First-principles data

compound	symmetry	case	method	remark	net magnetic moment [μB/atom]
NiPt₄Fe₅	P4/mmm, no. 123	+1.5% [001] uniaxial strain	BEEF-vdW	-	1.62
Fe₂Ru₂V₃	C2/m, no. 12	all spins aligned parallel	r2SCAN	-	0.41
CuFeAg₂P₂O₈	P4̄, no. 81	using the Ag₂FeCuAs₂O₈ cell parameters	HSE06	doubtful: it relaxed to a cell whose proportions differ from the given one's by over 8%	0.36
ZrMnNi6	P4/mmm	-	r2SCAN	-	0.68
Fe2Rh3Pt2Ni	Pmm2	on the lattice of Fe2Co3Pt2Ni	PBEsol	-	0.59
Ni₅Zn	R32, no. 155	-	HSE06	doubtful: the run may have ended in a false, metastable or unconverged electronic or spin state	0.59
Fe₂Lu₂O₃Se₂	I4/mmm, no. 139	-	TM	-	0.75
CaSb2RuO6	R3	-4.5% uniaxial strain along [0001]	r2SCAN	-	0.20